When interstitial Cu diffusion in zircon-type ZrSiO4 (path: the lowest for long-range travel along one line, charge +2) is calculated with HSE06 (remark: the supercell may bias an open shell's anisotropy; not checked against measurements), the rate of change of the diffusion barrier with equibiaxial tensile strain in the (001) plane is -29 meV/% and the dE_m/dε (uniaxial stress ∥ [100], tensile ε > 0) is -14 meV/%.

We ran r²SCAN on interstitial Fe diffusion in MgO (space group Fm-3m, #225) (path: the lowest for long-range travel, charge 0) (remark: a rival form or path lies close; the supercell may bias an open shell's anisotropy; not checked against measurements) and found that its strain derivative of the migration barrier for biaxial strain in the (001) plane (tensile positive), minimum over orientations is -36 meV/%, its strain derivative of the migration barrier for biaxial strain in the (001) plane (tensile positive), maximum over orientations is 41 meV/%, its smallest signed change in migration barrier per unit tensile strain over all orientations, uniaxial stress along [110] is -40 meV/% and its (∂E_m/∂ε)_max over orientations, uniaxial stress along [110], tension positive is 26 meV/%.

We ran r²SCAN on W migration by the interstitial mechanism in wurtzite BeO (space group P63mc) (path: the lowest for long-range travel within one plane, charge +2) (remark: a rival form or path lies close; the supercell may bias an open shell's anisotropy; not checked against measurements) and found that its rate of change of the diffusion barrier with equibiaxial tensile strain in the (001) plane is 95 meV/%, its smallest signed change in migration barrier per unit tensile strain over all orientations, uniaxial stress along [100] is -8 meV/% and its (∂E_m/∂ε)_max over orientations, uniaxial stress along [100], tension positive is 94 meV/%.

When interstitial La diffusion in anatase (TiO2) (path: the lowest for long-range travel within one plane, charge +3) is calculated with r²SCAN (remark: a rival form or path lies close; not checked against measurements), the rate of change of the diffusion barrier with equibiaxial tensile strain in the (001) plane is -12 meV/%, the smallest signed change in migration barrier per unit tensile strain over all orientations, uniaxial stress along [100] is -55 meV/% and the (∂E_m/∂ε)_max over orientations, uniaxial stress along [100], tension positive is 45 meV/%.

We ran PBEsol on interstitial Mn diffusion in cubic Y2O3 (path: the lowest for long-range travel, charge +2) (remark: a rival form or path lies close; the supercell may bias an open shell's anisotropy; not checked against measurements) and found that its strain derivative of the migration barrier for biaxial strain in the (001) plane (tensile positive), minimum over orientations is -23 meV/%, its strain derivative of the migration barrier for biaxial strain in the (001) plane (tensile positive), maximum over orientations is 43 meV/%, its smallest signed change in migration barrier per unit tensile strain over all orientations, uniaxial stress along [110] is -53 meV/% and its (∂E_m/∂ε)_max over orientations, uniaxial stress along [110], tension positive is 68 meV/%.